{"compound": "β-Si3N4", "system": "Si_N-Mg_Si pair, Cs geometry, charge q = +1", "method": "RPBE at r²SCAN's lattice", "d_min(Si–N) at the defect [angstrom]": 1.906}